La3SbN2 (P21/m) | r2SCAN+rVV10 | D_calc: 6.53 g/cm3 | decomposition energy (negative if stable): 206 meV/atom | energy of cohesion: 5.58 eV atom⁻¹ | electronic DOS g(E_F): 0.28 per eV per atom
MnBO3 (C2/c, monoclinic) | r2SCAN+U | net spin moment: 0.80 Bohr magnetons per atom
AuInI4 (I-4) | HSE06 | calculated direct gap E_g^dir: 2.38 eV | calculated band gap in the presence of spin-orbit coupling: 2.07 eV
CaTiGeO5 (C2/c, monoclinic) | G₀W₀@r2SCAN | calculated minimum direct gap minus fundamental gap from G0W0, excluding exciton binding: 0.05 eV